Computed values

According to r²SCAN, PtAl2 in Fm-3m (fluorite-type structure, under a constant hydrostatic pressure of 8 GPa, in shear on (001) along [110], other stresses relaxed, stress and strain counted from the hydrostatic state) has a volume change (at 1.4% shear strain) of 0.0 %, a volume change (at 3.5% shear strain) of 0.0 % and a volume change (at 7% shear strain) of -0.1 %.
According to r²SCAN, tetragonal IrO2 in P42/mnm, no. 136 (rutile-type structure, in shear on (110) along [001], other stresses relaxed) (remark: past the first instability in r2SCAN) has a volume change (at 31.5% shear strain) of 1.1 %, a volume change (at 33.9% shear strain) of 1.7 %, a volume change (at 35% shear strain) of 2.1 %, a volume change (at 36.8% shear strain) of 2.8 % and a volume change (at 38.5% shear strain) of 23.6 %.
At the r2SCAN+rVV10 level, hexagonal BN in P63/mmc, no. 194 (layered hexagonal structure, in shear on (0001) along [1-100], other stresses relaxed) shows a volume change (at 8.8% shear strain) of 0.5 %, a volume change (at 9.6% shear strain) of 0.6 % and a volume change (at 10.5% shear strain) of 0.7 %.
At the r²SCAN level, tetragonal TaAl3 in I4/mmm, no. 139 (D022 structure, under a constant hydrostatic pressure of 8 GPa, in tension along [001], other stresses relaxed, stress and strain counted from the hydrostatic state) shows a volume change (at 15% tensile strain) of 11.2 %.